Calculated properties

| formula | space group | system | functional | remark | substitution energy E_sub [eV] |
|---|---|---|---|---|---|
| hafnium tantalum carbide HfTa3C4 | I4/mmm, No. 139 | point defect Nb(Ta) (site 1 of 2), 1 in 12 | DFT-HSE06 | doubtful: it includes the strain energy of another functional's geometry | 0.10 |
| TiS3 (titanium trisulfide) | P2_1/m, No. 11 | point defect Ir(S) (site 2 of 3), 1 in 24 | optB88-vdW | doubtful: it includes the strain energy of another functional's geometry | 3.01 |
| silver telluride Ag3Te2 | P2, No. 3 | point defect Li(Ag) (10-fold site), 1 in 18 | DFT-PBEsol | - | -1.26 |
| yttrium palladium zinc silicide Y2Pd3ZnSi4 | P-4m2, No. 115 | point defect Ni(Pd) (5-fold site), 1 in 12 | PET-OMat-S (machine-learned potential) | - | -0.13 |